DFT results

When rhombohedral ZnSnPAs (space group R3m, rhombohedral) is calculated with HSE06, the electron effective mass m* is 0.07 m0. When cubic KSrSb (space group F-43m, cubic) is calculated with LDA, the calculated minimum direct energy gap is 1.474 eV. When InGa3AlP5 (space group R3m) is calculated with HSE06, the ρ is 3.916 g/cm3, the mean nearest-neighbor separation is 2.380 Å, the unit-cell edge length a is 3.925 Å, the unit cell dimension c is 48.23 Å and the ⟨dNN⟩ (P site, 4-fold coordination) is 2.407 Å. When trigonal Cd3BeS3Te (space group P3m1, trigonal) is calculated with r²SCAN, the calculated minimum direct energy gap is 0.262 eV. We ran optB88-vdW on B19 TiPd (space group Pmma, orthorhombic) and found that its lowest zone-centre optic mode frequency (negative when imaginary) is 77.79 cm^-1. We ran MACE-MPA-0 (machine-learned potential) on tetragonal CsCd4P2As (space group P4/mmm, tetragonal) and found that its mean atomic volume is 28.3 Å3/atom. When trigonal ordered In0.5Ga0.5S0.5Se0.5 (space group P3m1, trigonal) (ε_biax = +1.5% in the (0001) plane, all other strains zero) is calculated with r2SCAN+D3(BJ), the elastic strain energy is 3.689 meV atom⁻¹ and the average in-plane stress (tensile positive) is 1.452 GPa. When rhombohedral CsNaPtH2 (space group R3m, rhombohedral) is calculated with RS-DDH, the calculated minimum direct energy gap is 3.812 eV. When hexagonal KYPo2 (space group P6_3/mmc, hexagonal) is calculated with HSE06, the calculated electronic band gap is 1.76 eV. We ran BEEF-vdW on Zr2Pt2S2Te5Se (space group Cm) and found that its ΔEf is -0.64 eV per atom. We ran r²SCAN on orthorhombic SrCaZnAs2 (space group Cmc2_1, orthorhombic) and found that its hole effective mass (harmonic mean over directions) is 0.305 m0. When Y3Au2In (space group P4/mmm) (-1% biaxial strain in the (100) plane) is calculated with r²SCAN, the lowest zone-centre optic mode frequency (negative when imaginary) is 43.57 cm^-1. When monoclinic In3Al2Ga2SbAs6 (space group Cm, monoclinic) is calculated with PBEsol+D3 (remark: doubtful: it includes the strain energy of another functional's geometry), the alloy formation enthalpy from the Cm parent compounds In3Ga4SbAs6 and In3Al4SbAs6 is -1.340 meV atom⁻¹. We ran MS2 on hexagonal HfPtZn4 (space group P6/mmm, hexagonal) (remark: doubtful: it includes the strain energy of another functional's geometry) and found that its ΔEf is -0.39 eV per atom. When orthorhombic DySBr (space group Pmmn, orthorhombic) is calculated with r2SCAN+D3(BJ), the mean atomic volume is 28.9 Å3/atom. When monoclinic HgAlSBr (space group Cm, monoclinic) (in the HgAlSeBr lattice) is calculated with mTASK, the calculated minimum direct energy gap is 3.819 eV. We ran r²SCAN on rhombohedral CdInPTe (space group R3m, rhombohedral) and found that its ρ is 5.336 g/cm3, its mean nearest-neighbor separation is 2.620 Å, its unit-cell edge length a is 4.345 Å, its unit cell dimension c is 22.03 Å and its ⟨dNN⟩ (P site, 4-fold coordination) is 2.590 Å. We ran r²SCAN on monoclinic Au2AsPS8 (space group C2, monoclinic) (remark: doubtful) and found that its ⟨ε∞⟩ is 7.700 and its static refractive index n(0) averaged over directions is 2.775. When cubic Cs2NaYBr6 (space group Fm-3m, cubic) (in the Cs2NaYCl6 lattice) is calculated with rSCAN, the calculated minimum direct energy gap is 4.626 eV. When CaMg2P2 (space group P-3m1) (-3.6% uniaxial strain along [0001], other dimensions held) is calculated with HSE06, the calculated minimum direct energy gap is 3.198 eV. When tetragonal BaPtSnGe2 (space group I4mm, tetragonal) is calculated with AM05, the density of states N(E) averaged over approximately EF ± 0.2 eV is 0.369 states/eV per atom. We ran TM on tetragonal Mg4ScAg (space group P4/mmm, tetragonal) and found that its ΔEf is -0.08 eV per atom. We ran LDA on trigonal ZrPb2S5Se (space group P3m1, trigonal) and found that its ΔEf is -0.60 eV per atom. When orthorhombic MoNi3 (space group Pmmm, orthorhombic) is calculated with SG4, the lowest zone-centre optic mode frequency (negative when imaginary) is 115.0 cm^-1. In the lab, unstrained ZnSe (sphalerite, F-43m) shows a band gap of 2.58 eV (at Γ). We ran HSE06 on ZnSe (space group R3m) (+2% biaxial strain in the (0001) plane) and found that its calculated minimum direct energy gap is 2.160 eV, its elastic strain energy is 7.172 meV atom⁻¹ and its average in-plane stress (tensile positive) is 2.409 GPa. We ran PBEsol on monoclinic ordered In0.25Al0.75As (space group Pm, monoclinic) and found that its incompressibility is 68 GPa. When tetragonal Pt4NiAu (space group P4/mmm, tetragonal) is calculated with PBEsol+SOC, the calculated electronic band gap is 0.00 eV. When tetragonal ordered BaGe0.5Si0.5N2 (space group I-4, tetragonal) is calculated with PBEsol, the hole effective mass (harmonic mean over directions) is 1.039 m0, the polycrystalline shear modulus in the Voigt-Reuss-Hill approximation is 51.02 GPa, the Young's modulus (Voigt–Reuss–Hill average) is 134.8 GPa, the stiffness matrix element C11 is 246.4 GPa and the stiffness matrix element C12 is 76.19 GPa. When tetragonal ordered K2RbAu2Br0.5Cl0.5 (space group I-4m2, tetragonal) is calculated with PET-OMat-S (machine-learned potential), the shear sound speed (polycrystalline) is 1.190 km/s and the Debye characteristic temperature from elastic data is 122.6 K. When RbBeP (space group P63/mmc) is calculated with sX-LDA, the calculated electronic band gap is 1.11 eV. We ran DD-RSH-CAM on Zn4S2SeTe (space group I-4) and found that its calculated electronic band gap is 3.00 eV. We ran vdW-DF3-opt2 on VNb5N3 (space group Cm) and found that its density of states N(E) averaged over approximately EF ± 0.2 eV is 0.450 states/eV per atom.